crystal & case & theory & remark & result \\
\hline
gaseous NiClBr⁺ & cation of: bromochloronickel & ωB97M-V//ωB97X-D3(BJ) & a ground state's spin is unsure & lowest-energy spin multiplicity 4 \\
gaseous WF(NH2) & name: amidofluorotungsten & ωB97M-V//ωB97X-D3(BJ) & a ground state's spin is unsure & lowest-energy spin multiplicity 3 \\
gaseous Co(acac)2 & acac: acetylacetonate & ωB97M-V//PBE0-D3(BJ) & - & ground-state 2S+1 4 \\
gaseous GaH(OtBu)⁺ & cation of: (tert-butoxo)hydridogallium & ωB97M-V//ωB97X-D3(BJ) & - & lowest-energy spin multiplicity 1 \\